bare cubic TaN(100), distorted, surface Ta atom (bonded to 5 N, and to Cl of the adsorbate; 0.6 Å below the adsorbate-free surface's top heavy atom; one of 3 alike) beside reacted InCl3 (split into Cl2In (on Ta) and Cl (on Ta)), coverage 0.65 per nm² / r2SCAN ΔSCF on r2SCAN+rVV10 geometries (remark: its lab check passed, but had no case like this; the thin slab distorts; the surface is metastable, as it has a lower form; the slab is probably too thin, so it may be 0.4 eV off; other products may be lower) / ΔBE(Ta 4f7/2) vs. the substrate peak 0.07 eV / initial-state contribution to the substrate-referenced tantalum 4f7/2 binding-energy shift -0.03 eV / final-state (screening) contribution to the Ta 4f7/2 binding energy shift from the substrate line 0.10 eV